DFT results

Experiment gives FePd3 (Pm-3m) at ambient pressure a band gap of 0 eV (a metal, no gap).
Task: estimate the DFT-HSE06 result for L12 FePd₃ (P = 7.5 GPa).
Answer: calculated energy gap 0.00 eV